DFT results

Compound & Space group & Case & Functional & Remark & Net spin moment of the cell [μB] & Largest spin moment on one atom [μB] \\
\hline
LaAuO$_2$ & R$\bar{3}$m, #166 & Ni replacing Au (NiAu), Ni doping level: 25% & r2SCAN meta-GGA & - & 1 & 0.898 \\
6H-perovskite LiBa$_3$Ru$_2$O$_9$ & - & Pt replacing Ru (PtRu), 1 of 4 replaced & HSE06 hybrid DFT & not the ground state & 6 & 1.353 \\
In4GaP2As3 & Cm & neutral H interstitial, 30-atom cell & WC & doubtful & 0.263 & 0.070 \\
La$_2$Ti$_2$O$_7$ pyrochlore & - & neutral Li interstitial defect (Li$_\text{i}$), calculated in a cell of 44 atoms & GGA-PBEsol & doubtful: the moment doesn't fit the electron count, so bands are partly filled on this k-mesh & 0.801 & 0.101 \\
In$_2$Al$_2$As$_3$P & Fmm2, #42 & Hg replacing In (HgIn), Hg doping level: 10% & GGA-PBE & doubtful & 0.492 & 0.052 \\
HfSiC$_2$ & R3m, #160 & neutral vacancy on the Hf sublattice (VHf), calculated in a cell of 28 atoms & GGA-PBEsol & - & 2 & 0.230 \\
ScInGaN$_3$ & P3m1, #156 & Zn replacing Ga (ZnGa), 1 of 4 replaced & GGA-PBEsol & doubtful & 0.232 & 0.041 \\
ScAlSb$_2$ & R3m, #160 & Mg replacing Sc (MgSc), 1 of 7 replaced & GGA-PBE & doubtful & 0.065 & 0.004 \\
Li$_2$TaNbO$_6$ & R3, #146 & Hf replacing Nb (HfNb), 1 of 4 replaced & GGA-PBE & - & 1 & 0.084 \\
LiIO$_3$ & P3, #143 & neutral F interstitial defect (F$_\text{i}$), calculated in a cell of 30 atoms & r2SCAN meta-GGA & - & 1 & 0.129 \\
LaYTa$_2$O$_8$ & P2, #3 & neutral Ta self-interstitial (Ta$_\text{i}$), calculated in a cell of 24 atoms & GGA-PBEsol & - & 1 & 0.194 \\
In$_3$AlS$_6$ & R3, #146 & Sn replacing In (SnIn) (site 1 of 3), 1 of 9 replaced & DFT-LDA & doubtful & 0.074 & 0.018 \\
Ga2AlAs2P & I-4m2 & neutral Ga vacancy, 30-atom cell & GGA-PBEsol & doubtful & 0.001 & 0.000 \\
wurtzite MgTe & - & P replacing Te (PTe), 12.5% P doping, -0.75% biaxial strain in the (0001) plane & DFT-LDA & doubtful: the moment doesn't fit the electron count, so bands are partly filled on this k-mesh & 0.505 & 0.071 \\
cubic SrCrO$_3$ & - & neutral vacancy on the Sr sublattice (VSr), calculated in a cell of 40 atoms & r2SCAN meta-GGA & - & 0.081 & 1.435 \\
ilmenite ZnSnO$_3$ & - & neutral vacancy on the Zn sublattice (VZn), calculated in a cell of 40 atoms & DFT-LDA & - & 2 & 0.205 \\
Mg$_3$Al$_2$N$_4$ & C2/c, #15 & neutral vacancy on the Al sublattice (VAl), calculated in a cell of 36 atoms & r2SCAN meta-GGA & - & 3 & 0.335 \\
half-Heusler YNiBi & - & neutral B interstitial defect (B$_\text{i}$), calculated in a cell of 24 atoms & GGA-PBEsol & doubtful & 0.407 & 0.080 \\
GeS2 & C2/m & Bi substituting for Ge, 1 in 12 & rVV10 & doubtful: the cell isn't fully relaxed & 1 & 0.130 \\
InGaAlAs$_3$ & P3m1, #156 & Si replacing Al (SiAl), Si doping level: 25% & r2SCAN+D3(BJ) & doubtful & 0.444 & 0.073 \\
Sc2Ge2Te5 & P-3m1 & Sb substituting for Te (next to 3 Sc), 1 in 20 & rev-vdW-DF2 & doubtful & 0.340 & 0.060 \\
GeSi$_5$N$_8$ & Pm, #6 & neutral vacancy on the Si sublattice (VSi) (site 2 of 5), calculated in a cell of 28 atoms & GGA-PBE & doubtful & 4 & 0.589 \\
antifluorite Li$_2$Se & - & As replacing Se (AsSe), 1 of 16 replaced & BLYP & - & 1 & 0.475 \\
alpha-Ge$_3$N$_4$ & - & neutral vacancy on the Ge sublattice (VGe) (site 2 of 2), calculated in a cell of 28 atoms & GGA-PBEsol & - & 4.001 & 0.640 \\
Li$_2$O & R$\bar{3}$m, #166 & neutral vacancy on the Li sublattice (VLi), 24-atom supercell at +1.6% (111) epitaxial strain & r2SCAN meta-GGA & - & 1 & 0.186 \\
Ga$_5$AlN$_6$ & P31m, #157 & C replacing N (CN) (site 3 of 3), C doping level: 5.56% & r2SCAN meta-GGA & doubtful: the moment doesn't fit the electron count, so bands are partly filled on this k-mesh & 0.867 & 0.200 \\
Ge$_2$SiN$_4$ & Pm, #6 & neutral vacancy on the Si sublattice (VSi) (site 2 of 2), calculated in a cell of 42 atoms & GGA-PBEsol & - & 4 & 0.700 \\
LaY$_5$O$_9$ & Cm, #8 & Sr replacing Y (SrY) (site 3 of 5), Sr doping level: 10% & GGA-PBE & - & 1 & 0.161 \\
In2Al3Sb2As3 & Cm & Sn substituting for Sb (next to 1 Al and 3 In), 1 in 6 & DFT-LDA & doubtful: the moment doesn't fit the electron count, so bands are partly filled on this k-mesh & 0.680 & 0.165 \\
AlIn$_3$P$_2$As$_2$ & Pm, #6 & neutral vacancy on the Al sublattice (VAl), calculated in a cell of 32 atoms & GGA-PBEsol & doubtful: the moment doesn't fit the electron count, so bands are partly filled on this k-mesh & 0.765 & 0.076 \\
chalcopyrite AgAlS$_2$ & - & Co replacing Ag (CoAg), 1 of 8 replaced & LDA+U & - & 2 & 1.856 \\
CaMg$_2$S$_3$O$_{12}$ & P6$_3$/m, #176 & Li replacing Mg (LiMg), 1 of 4 replaced & TPSS & - & 0.999 & 0.057 \\